First-principles data

formula; symmetry; method; wavelength (dip in reflectance) [nm]; reflectance (dip in reflectance) [%]
PtLa4Te2S; P2/m; r2SCAN+rVV10; 570; 17
Cu4PdY; F-43m; r2SCAN; 570; 49
InCu2La3; P4/mmm; r2SCAN; 650; 53
RhTa2Ti; P4mm; r2SCAN; 390; 46
Zn2PdZr3; P4mm; r2SCAN; 660; 52
BaAsN; C2/m; r2SCAN+rVV10; 590; 16
Rh5Ru; P4/mmm; r2SCAN; 400; 74
RuLa; Pnma; r2SCAN; 570; 54
In2Zn2Ba3Ge4; P-3m1; r2SCAN; 490; 42
Y8CTe3S3; R-3m; r2SCAN+rVV10; 410; 22
ZnCu2Mg4; R-3m; r2SCAN; 660; 69
Y5TaRu6; Immm; r2SCAN; 450; 39
Ga6La2Ba; P6/mmm; r2SCAN; 620; 38
Sn3IrRu2Mg3; P-62m; r2SCAN; 450; 35
Ga4Cu2Zr3; C2/m; r2SCAN; 410; 42
TmRu3B2; P6/mmm; r2SCAN; 500; 43
In4Mg2CaBa; R-3m; r2SCAN; 690; 63
RhCoSi; P4/nmm; r2SCAN; 550; 45
NaSrB12; Fm-3m; r2SCAN; 680; 2
Ga4Pt3PdBa2; P-4m2; r2SCAN; 420; 38
Ga2Ba2Ge; C2/m; r2SCAN; 390; 40
Th4LaSe5; C2/m; r2SCAN+rVV10; 460; 20
PdRh4Hf5; P4/mmm; r2SCAN; 490; 25
Zn2AuRhBa4; P-6m2; r2SCAN+rVV10; 430; 46
Ba3Mg2Au4Ga2; P-3m1; r2SCAN; 690; 61
ScHf4C3N2; R-3m; r2SCAN; 630; 28
Sn3Rh4La2Ca; P-4m2; r2SCAN; 700; 45
Cu2IrMg8; C2/m; r2SCAN; 620; 65
NiLa2As2; P6_3/mmc; r2SCAN; 430; 31
SnIn3Sc4; Pmm2; r2SCAN; 400; 34
Sn2Ru; I4/mcm; r2SCAN; 570; 37
Zn3Mg6Sr2; P-62m; r2SCAN; 460; 62